Ga adatom on free-standing 1H-WS2 monolayer with a WS_3 vacancy cut from the upper face, one W removed with three of its S neighbours, where it lands from below by r²SCAN+rVV10 (remark: this method missed its lab check) => signed height from the midplane of the layer, positive above -2.78 Å
Co single atom + V_S(top) in free-standing 1T-PtS2 monolayer, at the transition state for passing through by r²SCAN+rVV10 => signed height from the midplane of the layer, positive above 0.42 Å, Bader effective charge of Co, positive for electron loss 0.73 e, Hirshfeld atomic spin moment, Co 2.24 Bohr magnetons, net spin magnetization 3 Bohr magnetons, r_min(Co–Pt) 2.28 Å, r_min(Co–S) 2.33 Å